First-principles data

Sr2Mg16Al (space group R3m) was studied in DFT (r2SCAN), where its product of resistivity and electron mean free path along the least favourable axis equals 26.0 ×10⁻¹⁶ Ω m².
Within DFT (r2SCAN), Ta2VPt (space group Ama2) is found to have a product of resistivity and electron mean free path along the least favourable axis of 23.8 ×10⁻¹⁶ Ω m².
VNi2Pt (space group I-4m2) was studied in DFT (r2SCAN), where its product of resistivity and electron mean free path along the least favourable axis equals 13.6 ×10⁻¹⁶ Ω m².
Within DFT (r2SCAN), Na4NiCr3Se8 (space group R-3m) is found to have a product of resistivity and electron mean free path along the least favourable axis of 504 ×10⁻¹⁶ Ω m² and a charge-current spin polarization Pj of -99 %.
Within DFT (r2SCAN), Ti5RhZn4 (space group P4/mmm) is found to have a product of resistivity and electron mean free path along the least favourable axis of 55.3 ×10⁻¹⁶ Ω m².
Sr2NiRh3 (space group R-3m) was studied in DFT (r2SCAN), where its product of resistivity and electron mean free path along the least favourable axis equals 21.1 ×10⁻¹⁶ Ω m² and its charge-current spin polarization Pj equals 6 %.
Within r2SCAN+rVV10, Ca2YRh (space group Amm2) is found to have a product of resistivity and electron mean free path along the least favourable axis of 31.6 ×10⁻¹⁶ Ω m².
Within DFT (r2SCAN), BaAu4As3 (space group P4/mmm) is found to have a product of resistivity and electron mean free path along the least favourable axis of 29.1 ×10⁻¹⁶ Ω m².
Ta6Nb3Te2S3 (space group P2_1/m) was studied in DFT (r2SCAN), where its product of resistivity and electron mean free path along the least favourable axis equals 52.7 ×10⁻¹⁶ Ω m².
Within DFT (r2SCAN), Zr2MoRu5B2 (space group P4/mbm) is found to have a product of resistivity and electron mean free path along the least favourable axis of 39.1 ×10⁻¹⁶ Ω m².
Mg6In5Bi (space group Immm) was studied in DFT (r2SCAN), where its product of resistivity and electron mean free path along the least favourable axis equals 12.3 ×10⁻¹⁶ Ω m².
Within DFT (r2SCAN), YIr3Si2 (space group Imma) is found to have a product of resistivity and electron mean free path along the least favourable axis of 40.8 ×10⁻¹⁶ Ω m².
Within DFT (r2SCAN), Au6Zn2Ga (space group C2/m) is found to have a product of resistivity and electron mean free path along the least favourable axis of 11.7 ×10⁻¹⁶ Ω m².
Within DFT (r2SCAN), Y6Rh2Bi (space group Immm) is found to have a product of resistivity and electron mean free path along the least favourable axis of 51.7 ×10⁻¹⁶ Ω m² and a charge-current spin polarization Pj of -15 %.
Within DFT (r2SCAN), Ti3CoIr2GaAl2 (space group Amm2) is found to have a product of resistivity and electron mean free path along the least favourable axis of 49.4 ×10⁻¹⁶ Ω m².
NbCuGa (space group P2_1/m) was studied in DFT (r2SCAN), where its product of resistivity and electron mean free path along the least favourable axis equals 21.6 ×10⁻¹⁶ Ω m².
Ba3Sn4Ge2 (space group C2/m) was studied in DFT (r2SCAN), where its product of resistivity and electron mean free path along the least favourable axis equals 846 ×10⁻¹⁶ Ω m².
Na2CuMnI6 (space group R3) was studied in r2SCAN+U+rVV10, where its product of resistivity and electron mean free path along the least favourable axis equals 490 ×10⁻¹⁶ Ω m² and its charge-current spin polarization Pj equals 100 %.
Cu5Au2Ga2 (space group P-1) was studied in DFT (r2SCAN), where its product of resistivity and electron mean free path along the least favourable axis equals 18.1 ×10⁻¹⁶ Ω m².
Within r2SCAN+rVV10, Ba2MgAu3Bi4 (space group P-4m2) is found to have a product of resistivity and electron mean free path along the least favourable axis of 474 ×10⁻¹⁶ Ω m².
Within DFT (r2SCAN), Ag6Au5Ga (space group C2/m) is found to have a product of resistivity and electron mean free path along the least favourable axis of 13.0 ×10⁻¹⁶ Ω m².
ordered BaPt3Ge0.5Si0.5 (space group C2/m) was studied in DFT (r2SCAN), where its product of resistivity and electron mean free path along the least favourable axis equals 37.6 ×10⁻¹⁶ Ω m².
Sr8PdAu2 (space group C2/m) was studied in DFT (r2SCAN), where its product of resistivity and electron mean free path along the least favourable axis equals 52.9 ×10⁻¹⁶ Ω m².
YPt3Ga2 (space group P6/mmm) was studied in DFT (r2SCAN), where its product of resistivity and electron mean free path along the least favourable axis equals 26.9 ×10⁻¹⁶ Ω m².